Simulation summary

compound & symmetry & case & theory & remark & result & experiment \\
\hline
orthorhombic CuPtO$_2$ & Pmna, #53 & (110) face, 9.9 Å film & PBE & - & average DOS within approximately ±0.2 eV of the Fermi level 0.608 states/eV per atom & - \\
TiFeI6 & R3 & - & LDA & - & calculated E$_{gap}$ 0.00 eV & - \\
chalcopyrite NaPN$_2$ & - & (110) face, 8.8 Å film & PBEsol & - & ionization potential (IP) 5.24 eV & - \\
rhombohedral Nb$_2$CN & R-3m, #166 & neutral carbon self-interstitial (C$_\text{i}$), 28-atom cell & PBEsol & - & average DOS within approximately ±0.4 eV of the Fermi level 0.337 states/eV per atom & - \\
rhombohedral silver & R-3m, #166 & (11-20) face, 7.1 Å film & PBEsol & - & work function 4.33 eV & Ag (phase not stated): work function 4.64 eV (one particular crystal face) \\
Ta4As3P & C2 & neutral Ta vacancy (site 2 of 3), 32-atom cell, from the pure elements & r²SCAN & - & formation enthalpy 3.39 eV & - \\
α-MoSi2 & I4/mmm & (001) surface, 7.8 Å film & PBEsol & - & average nearest-neighbor distance 2.524 Å; geometric slab thickness excluding atomic radii 6.269 Å; shortest interatomic distance 2.508 Å & - \\
calcium oxide & - & (110) face, 6.8 Å film & PBE0@PBE & - & ionization potential (IP) 5.35 eV & - \\
HfZrBr6Cl2 & P1 & - & r²SCAN & doubtful: it includes the strain energy of another functional's geometry & formation energy -1.85 eV/atom & - \\
Ti2CoCuSb2 & R3m & - & PBEsol & doubtful & average DOS within approximately ±0.2 eV of the Fermi level 0.890 states/eV per atom & - \\
Sn3Ge3P2N6 & P-6 & - & revPBE & doubtful: it includes the strain energy of another functional's geometry & mixing enthalpy with respect to P-6 Sn$_3$Ge$_3$N$_8$ and P-6 Sn$_3$Ge$_3$P$_8$ 126.1 meV atom⁻¹ & - \\
VPBr & P63mc & Se substituting for Br, 1 in 8 & PET-OMat-S (machine-learned potential) & doubtful: it includes the strain energy of another functional's geometry & energy of substitution 0.19 eV & - \\